DFT results

According to HSE, Rb2Nb(IO3)6 (R-3) has a calculated VBM–CBM gap of 1.5 eV.

According to r²SCAN, BaLa2Ir (R-3m) has a free-carrier plasma frequency of 2.22 eV, a root mean square (RMS) electron velocity on the Fermi surface of 3.46 ×10⁵ m/s, a bulk resistivity × electron mean free path of 36.6 ×10⁻¹⁶ Ω m², a minimum plasma frequency of 1.82 eV, a maximum plasma frequency of 2.39 eV and a ρλ product along the best axis of 32.5 ×10⁻¹⁶ Ω m².

According to r2SCAN+rVV10, PdSb2Y2 (P6_3mc) has a Sb 5p orbital occupancy per atom of 3.8 and an antimony 5p band centre (filled states only, Fermi level at zero) of -3.26 eV.

At the r²SCAN level, Al2Au2Pd3 (C2/m) shows a volume of 16 Å³/atom.

According to r²SCAN, MgIr4B4 (P42/nmc) has an imaginary part of the interband dielectric function at 3 eV of 19 and an imaginary part of the interband dielectric function at 5 eV of 8.0.

At the r2SCAN+rVV10 level, RbTlGeI4 (I4mm) shows a volume of 42 Å³/atom.

According to r²SCAN, Gd(SO4)F (Pnma) has a Néel temperature TN of 0.57 K, a T_ord (mean field) of 1.5 K, a Curie-Weiss temperature θCW of -1.5 K, a bandwidth of spin-wave excitations of 0.11 meV, a spin-wave velocity along the fastest direction of 0.066 km s⁻¹ and a spin-wave velocity along the slowest direction of 0.02 km s⁻¹.

According to r²SCAN, VMoRu2 (P4/mmm) has a spectral width of the hyperbolic regime of 0.00 eV and an average interband ε₂ between 800 and 2500 nm of 60.